Task: estimate the ωB97X-D3(BJ) result for the gas-phase proton-transfer reaction PtF6 + N2H4 → Pt(NH2NH)F5 + HF (remark: a species has a lower, rearranged form).
Answer: Pt-N distance (new bond in the first product) 2.01 Å, Pt-N Mayer bond order (new bond in the first product) 0.68 and Hirshfeld charge on the Pt in the first product 0.88 e